At the r2SCAN+rVV10 level, the reaction HCOOH → O2CH* + H* (by O-H scission) on amorphous HfO$_{2}$ surface with an OH density of 6.7 nm⁻² (1.19 nm² cell) (remark: one patch of a glass that a learned potential made; the saddle may be that of another motion) shows a Bader charge of the reacting Hf atom at the transition state of 2.68 e and a Bader charge of the reacting H atom at the transition state of 0.66 e.